Simulation summary

| crystal | symmetry | case | method | remark | result |
|---|---|---|---|---|---|
| Ba<sub>3</sub>FeN<sub>3</sub> (barium iron nitride) | P6<sub>3</sub>/m | neutral N vacancy (V<sub>N</sub>), nitrogen chemical potential at its upper limit | r²SCAN | - | formation energy 2.51 eV |
| Hf<sub>2</sub>Zn<sub>3</sub> intermetallic | Cmcm | - | r²SCAN | - | formation energy -0.25 eV/atom |
| Y<sub>3</sub>Ni<sub>4</sub>Ga<sub>4</sub> intermetallic | Immm | - | r²SCAN | the magnetic order is undecided | magnetic moment 0.04 μB/atom |
| Li<sub>2</sub>HfO<sub>3</sub> (lithium hafnium oxide) | C2/c | (110) facet | HSE06, as a correction to r2SCAN+rVV10 | from the mean of two faces 1.1 eV apart | ionisation energy by HSE06 6.82 eV; electron affinity by HSE06 at the most stable face 0.83 eV |